First-principles data

- Ba3SrRhAu (Pmm2): DFT (PBEsol) volume 36.0 Å3/atom